Computed values

Pb3ZrTi2O9 [#8] by DFT-r2SCAN → Fröhlich binding energy for holes 113 meV, electron polaron binding energy (Fröhlich model) 162 meV
La3AgSnSe7 [#173] by DFT-r2SCAN → Fröhlich binding energy for holes 30 meV, electron polaron binding energy (Fröhlich model) 33 meV